## vanadium in Im-3m, cubic, under [100] uniaxial tensile stress
r2SCAN meta-GGA results
remark: past the first instability in r2SCAN
strain energy (at 7.5% tensile strain): 34.6 meV/atom
strain energy (at 10% tensile strain): 58.4 meV/atom
strain energy (at 12.5% tensile strain): 86.7 meV/atom
strain energy (at 15% tensile strain): 118.3 meV/atom
strain energy (at 17.5% tensile strain): 151.4 meV/atom
strain energy (at 18.8% tensile strain): 167.8 meV/atom

## α-cristobalite SiO2(101) with single silanols (one OH per surface Si) at 4.9 per nm², reaction O-GaEt2* + OH → O-GaEt(OH)* + Et (ligand's substitution by a radical; following O-H* + GaEt3 → O-GaEt2* + C2H6; the grafted Ga is bonded to one O and one OH of the surface), cell cross-section 1.63 nm² parallel to the surface
r2SCAN+rVV10 results
zero-point correction to the reaction energy (from the separated reactants to the separated products): -0.02 eV

## bare (110) face of AlAs, reaction H2Se(g) → SeH* + H* (dissociative adsorption; SeH goes to the Al atom and H to the As atom) at two bonded surface atoms (bare Al and bare As), calculated in a cell of 1.36 square nanometers
transition-state theory on HSE06-D3(BJ)//r2SCAN+rVV10 results
remark: r2SCAN+rVV10 missed its lab check on barriers
log10 of the rate of crossing the barrier in s⁻¹ (from the gas at 1 Torr, per free site, 700 °C): 4.6
log10 of the rate constant of crossing the barrier in s⁻¹ (from the adsorbed state, 400 °C): 7.5
log10 of the rate constant of crossing the barrier in s⁻¹ (from the adsorbed state, 550 °C): 8.6
log10 of the rate constant of crossing the barrier in s⁻¹ (from the adsorbed state, 700 °C): 9.3

## antipolar orthorhombic Pbca Hf0.5Zr0.5O2 with a strontium cation fraction of 3.12% and a compensating oxygen-vacancy concentration of 1.56% of O sites, polar-phase (111) in-plane lattice, ε∥ = -3%, this phase in its lowest-energy epitaxial orientation, single quasirandom Zr16Hf15SrO63 supercell
r2SCAN+rVV10 results
volume per cation site: 32.51 Å³
mean in-plane stress (positive if tensile): -11.5 GPa

## pristine Cu(111), one impact of a neutral 25 eV Kr atom, normal incidence, aimed 0.1 Å from the topmost Cu atom, impact parameters 0.10 Å to top-layer Cu and 1.36 Å to Cu lying 2.1 Å below the top, slab temperature 0 K, depth measured from the topmost host atom (negative above it)
r2SCAN molecular dynamics results
remark: one trajectory, not a mean
depth of the projectile (at 1.3 fs): -4.10 Å
depth of the projectile (at 9.8 fs): -3.45 Å
depth of the projectile (at 18.4 fs): -2.80 Å
depth of the projectile (at 27.1 fs): -2.15 Å
depth of the projectile (at 36.4 fs): -1.52 Å
depth of the projectile (at 38.7 fs): -1.40 Å

## rutile (titanium dioxide), platinum-on-titanium substitution, spin state with total moment 1 μB for defect charge -1 and 0 μB for defect charge -2
r2SCAN meta-GGA results
remark: the spin is unsure; depends on the cell's size; such energies were too low in their lab check
vertical photoionization energy (electron release from charge -2): 0.40 eV

## technetium-doped 2H-MoSe2 (P63/mmc) at a doping level of 6.7×10²⁰ atoms/cm³ (4.17% Mo-site substitution), bulk layered, fixed cell of the undoped crystal (r2SCAN+rVV10), periodic neutral dopants, C2v site, SOC excluded
LAK on r2SCAN+rVV10 geometries results
remark: not checked against measurements; another form is close in energy, and other methods may prefer it
share of the conduction band edge on Tc: 7.4 %
spin splitting of the conduction band edge (minority minus majority): -0.052 eV

## dissociation of [Ba(C2H3O2)(H2O)8]⁺ into [Ba(C2H3O2)(OH)(H2O)4], 3 H2O and H⁺ in aqueous solution, ligand, in any protonation state: acetate
LC-ωPBE-D3(BJ)/SMD//B3LYP-D4 with no outer waters and a literature proton hydration energy results
remark: the same calculation in ωB97M-V/SMD missed its lab check; the method's mean absolute error on like measurements is 4.1 log units
pKa at 25 °C: 17.2

## amorphous InGaZnO4 (cooled at 270 K/ps), In atom (neighbours O at 2.10, 2.14, 2.19 and 2.40 Å; nearest metal Ga at 2.94 Å; 3.43 Å from the defect) with the most spin in its sphere at an O vacancy holding one H (charge 0; as H on metal; the missing O was bonded to 2 In and 1 Zn; nearest metals In at 2.0 Å, Zn at 2.1 Å, In at 2.6 Å, Ga at 3.2 Å and Ga at 3.3 Å)
HSE06 on r2SCAN geometries results
remark: not checked against measurements; a learned potential made the glass; it may ionize in a larger cell; this method's Ga and In couplings were 30 to 70% too small in two measured radicals; the isotropic part lacks core polarization; this form is never the stable one in HSE06
isotropic ¹¹⁵In hyperfine coupling: 6850 MHz
principal ¹¹⁵In hyperfine value (smallest in size): 6776 MHz
principal ¹¹⁵In hyperfine value (middle in size): 6779 MHz
principal ¹¹⁵In hyperfine value (largest in size): 6994 MHz

## clean (10-10) surface of wurtzite ZnO, O atom (bonded to Mo, and to Zn of the surface) of intact adsorbed MoO2Cl2, adsorbed at a surface density of 0.75 × 10¹⁴ per cm²
r2SCAN+rVV10 results
remark: partly dissociated, with a bond stretched by over 18%; at best metastable, as a reacted form is lower
bond length O-Mo: 1.74 Å
bond length O-Zn (to the surface): 1.98 Å
height above the adsorbate-free surface's top heavy atom: 1.6 Å

## gallium zinc oxide (amorphous, 2 Ga per 1 Zn), O atom (bonded to 3 Ga and 1 Zn; 3.28 Å from the defect) at interstitial H (charge +1; as a hydroxyl; nearest metals Ga at 2.4 Å, Ga at 2.5 Å, Zn at 2.5 Å, Ga at 2.6 Å and Ga at 3.4 Å)
LAK on r2SCAN geometries results
remark: such values missed their lab check; a learned potential made the glass; includes a lasting rearrangement of the glass; the sign means little, as η is near 1
quadrupole coupling C_Q of ¹⁷O: 2.08 MHz

## breaking of the silicon-silicon bond in SiH(SiH3)2-SiH3 (a molecular model of silicon) by the HF2⁻ ion in water, without additional explicit water molecules, etchant 1 mol L⁻¹, direct path (no adduct)
DLPNO-CCSD(T)/CBS//B3LYP-D4 plus ωB97M-V/SMD solvation results
remark: this method missed its lab check; with so few waters the separated reactants lie too high, so the etchant seems too reactive
Gibbs energy of the reactant complex relative to the separated reactants (25 °C): 28.5 kJ/mol
Gibbs energy of the first transition state relative to the separated reactants (Si-F forms and Si-Si breaks, 25 °C): 92.0 kJ/mol
Gibbs energy of the intermediate relative to the separated reactants (with the bond broken and a new group on the center, 25 °C): 91.5 kJ/mol
Gibbs energy of the second transition state relative to the separated reactants (H transfer, 25 °C): 92.3 kJ/mol
Gibbs energy of the product complex relative to the separated reactants (25 °C): -53.6 kJ/mol

## pre-reaction complex of the gas-phase ligand exchange MoF5 + AlH(CH3)2 → MoHF4 + Al(CH3)2F, multiplicity = 2
ωB97X-D3(BJ) results
Al-F distance (bond that the reaction forms): 1.73 Å
Al-F Mayer bond order (bond that the reaction forms): 0.73

## oxygen vacancy with N added, close to the interface between Al2O3 and As-terminated In0.5Ga0.5As(001), 1.0 Å into amorphous Al2O3 from interface 1, the upper As-terminated In0.5Ga0.5As(001) face against Al2O3
r2SCAN meta-GGA results
remark: one site in one model; includes a wider rearrangement of the stack; not checked against measurements
binding energy (positive if bound) relative to a free N atom (charge 0 before and after): 5.39 eV
binding energy (positive if bound) relative to a free N atom (Fermi level at the VBM of In0.5Ga0.5As): 5.97 eV
binding energy (positive if bound) relative to a free N atom (Fermi level at mid-gap of In0.5Ga0.5As): 6.06 eV
binding energy (positive if bound) relative to a free N atom (Fermi level at the CBM of In0.5Ga0.5As): 6.16 eV

## TS of the protolysis Al(CH3)I2(g) + HI(g) → AlI3(g) + CH4(g), on the S = 0 spin surface
ωB97X-D3(BJ) results
Al-C distance (breaking bond): 2.01 Å
Al-C Mayer bond order (breaking bond): 0.90
H-I distance (breaking bond): 1.77 Å
H-I Mayer bond order (breaking bond): 0.63
Al-I distance (forming bond): 2.73 Å
Al-I Mayer bond order (forming bond): 0.56

## BSG dielectric containing four boron atoms per 15 silicon atoms (represented by Si30B8O72), reaction Si-O + NH3 → Si-NH2 + H-O of one molecule with one Si-O bond, scission of a representative 1.61 Å bond, with 4 O around the attacked silicon and 2 Si subtending 148° at the leaving oxygen
r2SCAN on r2SCAN+rVV10 geometries results
remark: the same calculation in r2SCAN+rVV10 missed its lab check on reaction energies; the glass is a bond-switching model
reaction energy (from the free gas and the empty glass, negative if favourable): 1.33 eV